Computed values

When substitutional Cl at the O site in amorphous InGaZnO4 quenched at 3 K/ps (original O-site coordination: 1 Ga + 2 In at 1.84, 2.06 and 2.12 Å, respectively) is calculated with HISS (remark: a learned potential made the glass; not checked against measurements; one site in one model), the Fermi level, counted upwards from the conduction band minimum, at which the ion takes two electrons and parts into a neutral O vacancy and a distant ion (charge +1) is 0.01 eV.